Compound  Space group  Method  Remark  Result
tavorite LiV(PO4)F  -  HSE06+D3  the magnetic order is undecided  largest atomic moment 1.55 μB; magnetisation 0.27 T; lead of parallel spins over the best other order 0.0 meV per magnetic atom
Fe2Pt  I41/amd  r²SCAN  -  volume 13.4 Å³ per atom
trigonal MgBe2P2  P-3m1  diffusion Monte Carlo on cohesion (with LDA's fixed nodes)  -  cohesive energy by diffusion Monte Carlo 3.54 eV per atom
orthorhombic SrAl2SiO3N2  P2_12_12_1  r²SCAN  -  static permittivity 10.6